Computed values

Formula, Symmetry, System, Functional, Remark, Result, measured
BaSr2Ca2O5, "C2/m, monoclinic", -, r2SCAN, -, ρ_calc 4.727 g/cm3; mean NN distance 2.459 Å; unit-cell parameter a 12.06 Å; lattice parameter b 3.574 Å; c-axis lattice parameter 8.841 Å; β (conventional cell) 119.4 degrees, -
ZnAl2O4 spinel, Fd-3m, -2.25% uniaxial strain along [110], r2SCAN, -, lowest zone-center optical phonon frequency (negative if imaginary) 191.5 cm⁻¹, -
SrAl4O7, C2/c, +1% uniaxial strain along [010], HSE06, -, calculated band gap Eg 5.48 eV, "SrAl4O7 (C2/c): optical gap = 5.11 eV (powder, doped with 15% Dy3+, combustion synthesis, UV absorption)"
2H-SnS2, P-3m1, "+1.6% biaxial strain in the (10-10) plane, other dimensions held", HSE06+D3, -, mean NN distance 2.552 Å; distance from tin to the closest atom in its first coordination shell 2.552 Å; longest Sn bond length in the first coordination shell 2.573 Å, -
Zr2CO, "R3m, rhombohedral", on the lattice of Ti2CO, WC, -, calculated band gap Eg 0.00 eV, -
antiperovskite La3InO, "Pm-3m, cubic", -, r2SCAN, without LO-TO splitting, highest optical phonon frequency at Γ 331 cm⁻¹, -
CaInCl3, "Cmcm, orthorhombic", -, LDA, -, B0 30 GPa, -
antiperovskite tetramanganese nitride, -, at 3 GPa, PBEsol, without LO-TO splitting, highest optical phonon frequency at Γ 667 cm⁻¹, -
BaAg2SiTe3Se, "Cm, monoclinic", -, SevenNet-0 (machine-learned potential), -, atomic volume 31.4 Å³/atom, -
tungstia, "P-421m, tetragonal", -, HSE06, -, lowest zone-center optical phonon frequency (negative if imaginary) 26.76 cm⁻¹, -
Ba2LuAsO6, "Fm-3m, cubic", -, LDA, -, reciprocal of the direction-averaged inverse hole effective mass 1.625 m0, -
CoPt, "Pmma, orthorhombic", -, PET-OMat-S (machine-learned potential), not the ground state, B0 174 GPa, -
Rh5InAl4, P4/mmm, -, r2SCAN, -, electronic density of states near the Fermi level (within about 0.2 eV) 0.263 states/eV per atom, -
chromium diarsenide, "Pnnm, orthorhombic", -, N12-SX, not the ground state, maximum site-projected spin moment 1.939 μ_B, -
RbPN2, "Fd-3m, cubic", -, PET-OMat-S (machine-learned potential), -, longitudinal wave velocity of the polycrystalline aggregate 8.121 km s⁻¹; polycrystalline transverse sound velocity 4.901 km s⁻¹; Debye temperature derived from elastic moduli 678.7 K, -
HfNb2N3, P-6m2, -, PBEsol, -, B0 317 GPa, -
VMo, "Imma, orthorhombic", on the lattice of NbMo, r2SCAN, -, mean NN distance 2.767 Å; average distance from the V site to its 14 nearest neighbors 2.977 Å, -
Li3NbS3Te, "R3m, rhombohedral", -, PBEsol+DMFT, -, largest paramagnetic-state d-shell local moment at long times 0.067 μ_B; instantaneous d-shell moment (maximum over sites) 1.668 μ_B, -
Cs2SnSe3, "Cmcm, orthorhombic", -, PBEsol, doubtful, reciprocal of the direction-averaged inverse hole effective mass 0.568 m0, -
Pb2ZnSeS2, C2/c, -, vdW-DF-cx, -, atomic volume 23.8 Å³/atom, -
TaWZr2C4, "P2/m, monoclinic", -, optB88-vdW, -, electronic density of states near the Fermi level (within about 0.2 eV) 0.314 states/eV per atom, -
Ga2In2As3Sb, Fmm2, -, MS2, -, calculated band gap Eg 0.00 eV, -
alpha-ZrSi, Pnma, -, HSE06, -, calculated band gap Eg 0.00 eV, "band gap = 0 eV (B27, metallic, no gap)"
BaSr2Ga3, "P-1, triclinic", -, PBEsol, -, Voigt–Reuss–Hill shear modulus 13.60 GPa; Hill-averaged Young's modulus 34.18 GPa; highest zone-center phonon frequency of the computed cell 227.8 cm⁻¹; alloy formation enthalpy from the R-3m parent compounds BaGa and SrGa 1.053 meV/atom; Poisson's ratio from the Hill-averaged bulk and shear moduli 0.257; longitudinal wave velocity of the polycrystalline aggregate 3.143 km s⁻¹, -
Zr2As, "I4/mmm, tetragonal", -1% uniaxial strain along [001], HSE06, -, atomic volume 19.4 Å³/atom, -
Cu2AlGaI8, "C2, monoclinic", -, rSCAN, doubtful: it includes the strain energy of another functional's geometry, alloy formation enthalpy from the I-4 parent compounds CuGaI4 and CuAlI4 -0.057 meV/atom, -
Lu2PbI2, "R-3m, rhombohedral", -1.5% biaxial strain in the (0001) plane, r2SCAN+D3(BJ), -, lattice strain Δd/d0 of the (0001) planes 1.032 %, -
HgMg3Te4, "Amm2, orthorhombic", -2% uniaxial strain along [001], PBEsol, -, calculated direct band gap 0.925 eV, -
Na2SbO3F, I4mm, -, SevenNet-0 (machine-learned potential), -, elastic tensor component C44 30.25 GPa; Poisson's ratio from the Hill-averaged bulk and shear moduli 0.281; longitudinal wave velocity of the polycrystalline aggregate 5.869 km s⁻¹; polycrystalline transverse sound velocity 3.240 km s⁻¹; Debye temperature derived from elastic moduli 450.4 K, -
YPt3P, "P4mm, tetragonal", -1% biaxial strain in the (001) plane, HSE06, -, lowest zone-center optical phonon frequency (negative if imaginary) 79.39 cm⁻¹, -
stannite-type copper cadmium tin sulphide, -, "+3.6% uniaxial strain along [100], other dimensions held", HSE06, -, calculated band gap Eg 1.09 eV, "unstrained Cu2CdSnS4 (stannite, I-42m): band gap = 1.29 eV (direct)"
HfIrGe2, P4/nmm, -, PBEsol, -, formation energy -0.58 eV/atom, -